Ag2Mo2O7 [C2/m] was studied in r2SCAN meta-GGA, where its electron effective mass in a direction tilted 20 degrees from the a axis equals 1.2 m₀, its electron m* at 20° relative to the a–b plane normal equals 1.9 m₀ and its electron effective mass along b equals 6.0 m₀. Br6CsNiV [C2, No. 5] was studied in r2SCAN+U+rVV10, where its CB effective mass m_e* at 3° from the a* direction equals 4.8 m₀ and its electron effective mass along b equals 6.6 m₀. Within r2SCAN+rVV10, AtCd2Sb [I-42d, No. 122] is found to have an effective mass of conduction electrons within the a–b plane of 0.071 m₀ and an effective electron mass in the c direction of 0.081 m₀. Within r2SCAN+U, CoCrMg30O32 [P4/mmm, No. 123] is found to have an effective mass of conduction electrons within the a–b plane of 30 m₀. Sr4SnSe5 [I4] was studied in r2SCAN+rVV10, where its effective mass of conduction electrons within the a–b plane equals 0.63 m₀ and its effective electron mass in the c direction equals 0.20 m₀. Within r2SCAN+rVV10, Bi6GeSe10 [R-3m] is found to have an effective mass of conduction electrons within the a–b plane of 0.14 m₀ and an effective electron mass in the c direction of 0.91 m₀. Sr3N2 (strontium nitride) [R-3c, No. 167] was studied in r2SCAN meta-GGA, where its effective mass of conduction electrons within the a–b plane equals 0.31 m₀ and its effective electron mass in the c direction equals 0.20 m₀. LiO4RbRu [P63, No. 173] was studied in r2SCAN meta-GGA, where its effective mass of conduction electrons within the a–b plane equals 13 m₀ and its effective electron mass in the c direction equals 22 m₀. Cl8In6Mg [R-3, No. 148] was studied in r2SCAN+rVV10, where its effective mass of conduction electrons within the a–b plane equals 2.1 m₀ and its effective electron mass in the c direction equals 0.96 m₀. Ag3LaS3 [R-3, No. 148] was studied in r2SCAN meta-GGA, where its effective mass of conduction electrons within the a–b plane equals 0.32 m₀ and its effective electron mass in the c direction equals 0.26 m₀. Within r2SCAN meta-GGA, Ge2HfO8Ti [I-4m2, No. 119] is found to have an effective mass of conduction electrons within the a–b plane of 3.8 m₀ and an effective electron mass in the c direction of 13 m₀. F6HfTl2 [P-3m1, No. 164] was studied in r2SCAN meta-GGA, where its effective mass of conduction electrons within the a–b plane equals 0.56 m₀ and its effective electron mass in the c direction equals 0.75 m₀.